DFT results

Compound	Case	Theory	Largest F–Ta–N bond angle [degrees]
gaseous Ta(NtBu)F3⁻	doublet, anion of: (tert-butylimido)trifluorotantalum	ωB97X-D3(BJ)	135
gaseous TaF5(NHMe2)	name: (dimethylamine)pentafluorotantalum	ωB97X-D3(BJ)	176